DFT results

crystal, space group, system, method, calculated band-gap energy [eV]
Li3K2Br5 (010) surface, "C2/m, monoclinic", 4.2 Å thin film, HISS, 6.15